First-principles data

methylated a-SiO2 (SiOCH model) with 2.8 Si-CH3 and 1.4 OH per nm², reaction O-H* + SiH(NMe2)3 → O-SiH(NMe2)2* + HNMe2 (SiH(NMe2)3 = tris(dimethylamino)silane) at a full inhibitor layer of (dimethylamino)trimethylsilane (bound by SiMe3(NMe2) + H* → SiC3H9* + C2H7N; 0.7 per nm²), 1.45 nm² cell, gas at 10 Pa
functional: transition-state theory on ωB97M-V//r²SCAN+rVV10
remark: not checked against measurements; one patch of a glass that a learned potential made; the slab may have a lower form; with estimated vibrations
log10 of the rate constant of the reaction from the adsorbed state in s⁻¹ (250 °C): -8.5

Cu(111) (clean surface), reaction RuO4 → RuO4* (between the inhibitors) at a full inhibitor layer of thiophene (bound by thiophene → C4H3S* + ½ H2; 4.7 per nm²), 1.48 nm² cell
functional: r²SCAN+rVV10
remark: not checked against measurements; the inhibitors move aside, over an unknown barrier; the top may be a constrained point on the way into the layer
transition-state energy (relative to the separated reactants): -0.61 eV

bare TiC(100), reaction C4H9S* → C4H8 + SH* at a full inhibitor layer of butanethiol (bound by BuSH → C4H9S* + H*; 2.5 per nm²), 1.21 nm² cell
functional: transition-state theory on rev-vdW-DF2//r²SCAN+rVV10
remark: r2SCAN+rVV10 missed its lab check on layers' densities and losses; the loss may only thin the layer
log10 of the net rate per site in s⁻¹, ignoring competing reactions (150 °C): 0.3
log10 of the net rate per site in s⁻¹, ignoring competing reactions (250 °C): 3.0
log10 of the net rate per site in s⁻¹, ignoring competing reactions (350 °C): 4.8
log10 of the net rate per site in s⁻¹, ignoring competing reactions (450 °C): 6.2

a-Al2O3 surface covered with fluorine at 7.2 atoms/nm², reaction HfCl4 → HfCl3* + Cl* at a full inhibitor layer of aniline (bound by aniline → aniline*; 0.9 per nm²), 1.11 nm² cell
functional: optB88-vdW//r²SCAN+rVV10
remark: not checked against measurements; one patch of a glass that a learned potential made; the slab has a lower form
transition-state energy (relative to the separated reactants): -1.11 eV
activation barrier (from the adsorbed state): 0.25 eV
shift of the transition-state energy by the inhibitor (inhibited less uninhibited surface, each at its best site): 0.10 eV